First-principles data

Co3Cu2MnO8 (space group P4332) / r²SCAN+U / nearest-neighbour Co–O distance: 1.91 angstrom / nearest-neighbour Cu–O distance: 1.91 angstrom / nearest-neighbour Mn–O distance: 1.92 angstrom
CsPuBr6 (space group R-3m) / r²SCAN+rVV10 / nearest-neighbour Pu–Br distance: 2.68 angstrom / nearest-neighbour Cs–Br distance: 3.79 angstrom
Mn(SCN)2·4H2O (space group P21/c) / r²SCAN+rVV10 / nearest-neighbour H–O distance: 0.97 angstrom / nearest-neighbour N–C distance: 1.17 angstrom / nearest-neighbour C–S distance: 1.63 angstrom / nearest-neighbour N–Mn distance: 2.09 angstrom
Ga10La2Pd (space group I4/mmm) / r2SCAN / Ga–Ga nearest-neighbor distance: 2.44 angstrom / nearest-neighbour Pd–Ga distance: 2.58 angstrom / nearest-neighbour La–Ga distance: 3.30 angstrom
α-thorium diphosphate / r2SCAN / nearest-neighbour P–O distance: 1.52 angstrom / nearest-neighbour Th–O distance: 2.30 angstrom
BaHfGeO5 (space group C2/c) / r2SCAN / nearest-neighbour Ge–O distance: 1.77 angstrom / nearest-neighbour Hf–O distance: 2.00 angstrom / nearest-neighbour Ba–O distance: 2.55 angstrom
K4PaU3Se8 (space group R-3m) / r²SCAN+rVV10 / nearest-neighbour Pa–Se distance: 2.92 angstrom / nearest-neighbour U–Se distance: 2.95 angstrom / nearest-neighbour K–Se distance: 3.26 angstrom
Ge2HgO8Ra3 (space group P-3m1) / r2SCAN / nearest-neighbour Ge–O distance: 1.72 angstrom / nearest-neighbour Hg–O distance: 2.36 angstrom / nearest-neighbour Ra–O distance: 2.54 angstrom
Mo2NiRe2S8 (space group Imm2) / r2SCAN / nearest-neighbour Ni–S distance: 2.25 angstrom / nearest-neighbour Mo–S distance: 2.32 angstrom / nearest-neighbour Re–S distance: 2.32 angstrom
Ge2SbSc5 (space group I4/mcm) / r2SCAN / nearest-neighbour Sc–Ge distance: 2.73 angstrom / nearest-neighbour Sc–Sb distance: 3.07 angstrom
Ti2YZr2 (space group P4/mbm) / r2SCAN / Ti–Ti nearest-neighbor distance: 2.82 angstrom / nearest-neighbour Zr–Ti distance: 2.95 angstrom / nearest-neighbour Y–Ti distance: 3.26 angstrom
C32H34N4O2 (space group P-1) / r²SCAN+rVV10 / nearest-neighbour C–H distance: 1.08 angstrom / C–C nearest-neighbor distance: 1.22 angstrom / N–N nearest-neighbor distance: 1.27 angstrom / nearest-neighbour O–N distance: 1.27 angstrom / nearest-neighbour C–N distance: 1.40 angstrom
Br4InK2Na (space group P2/m) / r²SCAN+rVV10 / nearest-neighbour Na–Br distance: 3.06 angstrom / nearest-neighbour K–Br distance: 3.19 angstrom / nearest-neighbour In–Br distance: 3.24 angstrom
Cs5RbCl6 (space group C2/m) / r²SCAN+rVV10 / nearest-neighbour Rb–Cl distance: 3.33 angstrom / nearest-neighbour Cs–Cl distance: 3.43 angstrom
Br3Fr2Rb (space group P-3m1) / r²SCAN+rVV10 / nearest-neighbour Rb–Br distance: 3.46 angstrom / nearest-neighbour Fr–Br distance: 3.67 angstrom
B2FeTa2 (space group Cmmm) / r2SCAN / B–B nearest-neighbor distance: 1.81 angstrom / nearest-neighbour Fe–B distance: 2.36 angstrom / nearest-neighbour Ta–B distance: 2.38 angstrom